InGaS2, sheet | MACE-MPA-0+D3(BJ) (machine-learned potential) | average in-plane Young's modulus of the sheet 53.20 N/m
MoSe2 (molybdenum diselenide), sheet | LDA | average in-plane Young's modulus of the sheet 116.6 N/m
SnCdSeTe, sheet | PBE | average in-plane Young's modulus of the sheet 16.02 N/m
SnI2 (tin diiodide), sheet | PET-OMAD-S (machine-learned potential) | average in-plane Young's modulus of the sheet 12.79 N/m
GaN, sheet | PBE | average in-plane Young's modulus of the sheet 109.6 N/m
InGaTe2, sheet | r2SCAN | average in-plane Young's modulus of the sheet 52.47 N/m
NbSSe, sheet | CHGNet 0.3.0 (machine-learned potential) | average in-plane Young's modulus of the sheet 31.08 N/m
AsSbSe2Te, sheet | PBE | average in-plane Young's modulus of the sheet 57.79 N/m
BP, sheet | PET-OMat-S (machine-learned potential) | average in-plane Young's modulus of the sheet 128.4 N/m
MoTe2 (molybdenum ditelluride), sheet | PBEsol | average in-plane Young's modulus of the sheet 86.67 N/m
Bi2Te3 (bismuth(III) telluride), sheet | PBE+D3(BJ) | average in-plane Young's modulus of the sheet 58.10 N/m
As2Te3 (arsenic(III) telluride), sheet | r2SCAN+D3(BJ) | average in-plane Young's modulus of the sheet 38.07 N/m
WSSe, sheet | PBEsol | average in-plane Young's modulus of the sheet 137.2 N/m
HfS2, sheet | MACE-MPA-0 (machine-learned potential) | average in-plane Young's modulus of the sheet 78.82 N/m
Sn4N4Cl3Br, sheet | PBEsol | average in-plane Young's modulus of the sheet 122.6 N/m
PtS2, sheet | PBE | average in-plane Young's modulus of the sheet 79.87 N/m
Sn2GeS6, sheet | PBE | average in-plane Young's modulus of the sheet 71.07 N/m
WMoSe4, sheet | PET-OMat-S (machine-learned potential) | average in-plane Young's modulus of the sheet 96.98 N/m
PbSnO2, sheet | MACE-MPA-0 (machine-learned potential) | average in-plane Young's modulus of the sheet 21.92 N/m
In2TeSe, sheet | PET-MAD-S 1.6 (machine-learned potential) | average in-plane Young's modulus of the sheet 45.48 N/m
MoSeTe, sheet | PET-MAD-S 1.6 (machine-learned potential) | average in-plane Young's modulus of the sheet 91.10 N/m
TiSeTe, sheet | PET-MAD-S 1.6 (machine-learned potential) | average in-plane Young's modulus of the sheet 34.54 N/m
Sb (antimony), sheet | PBEsol | average in-plane Young's modulus of the sheet 33.83 N/m
SnO2 (stannic oxide), sheet | PBE | average in-plane Young's modulus of the sheet 116.3 N/m
CdCl2 (cadmium(II) chloride), sheet | LDA | average in-plane Young's modulus of the sheet 27.97 N/m
PtSe2 (platinum diselenide), sheet | PBEsol | average in-plane Young's modulus of the sheet 67.93 N/m
SbNbC2, sheet | SevenNet-l3i5 (machine-learned potential) | average in-plane Young's modulus of the sheet 110.8 N/m
SnBiSbTe4, sheet | PET-OMAD-S (machine-learned potential) | average in-plane Young's modulus of the sheet 48.06 N/m
GeS (germanium monosulfide), sheet | CHGNet 0.3.0 (machine-learned potential) (remark: doubtful: it relaxed to a cell whose proportions differ from the given one's by over 8%) | average in-plane Young's modulus of the sheet 10.25 N/m
SnSSe, sheet | PBE | average in-plane Young's modulus of the sheet 59.12 N/m
WS2 (tungsten disulphide), sheet | PET-MAD-S 1.6+D3(BJ) (machine-learned potential) | average in-plane Young's modulus of the sheet 140.9 N/m
PtO2 (platinum(IV) oxide), sheet | PBE | average in-plane Young's modulus of the sheet 132.3 N/m